Simulation summary

MgPdO3 (space group P63/mmc)
functional: MACE-MPA-0 (machine-learned potential)
average volume per atom: 16 Å³/atom

TiTa2Mo5 (space group I4/mmm), +1.6% uniaxial strain along [110]
functional: PBEsol+SOC
density of states within about 0.2 eV of the Fermi energy: 0.772 states/eV per atom

intermetallic CoNiCu (space group P3m1, No. 156)
functional: MACE-MPA-0 (machine-learned potential)
modulus of rigidity (Hill average): 80.06 GPa
polycrystalline Young's modulus (Hill): 207.9 GPa
structural energy difference relative to the P4/nmm form: 94.17 meV per atom
Poisson's ratio (Voigt–Reuss–Hill average): 0.299
longitudinal acoustic velocity (polycrystalline average): 5.596 km s⁻¹
transverse acoustic velocity v_T in polycrystalline form: 2.998 km s⁻¹

CdMoF6 (space group R-3), -0.8% biaxial strain in the (0001) plane
functional: r²SCAN+rVV10
net magnetization: 0.2 μB per atom

CoFePtNi (space group P4mm)
functional: r2SCAN
calculated density: 12.20 g cm⁻³
average nearest-neighbor distance: 2.429 Å
lattice constant a: 3.078 Å
unit-cell parameter c: 5.296 Å
average Co-site bond length (14 nearest neighbors): 2.709 Å

K3AlP2 (space group C2/c)
functional: LMBJ
theoretical min. direct gap: 2.432 eV

HfMnRhNi (space group F-43m)
functional: OFR2
theoretical band gap: 0.0 eV

W₂Pb₂S₅Se₃ (space group P3m1, No. 156), 2 GPa
functional: LDA
theoretical band gap: 0.0 eV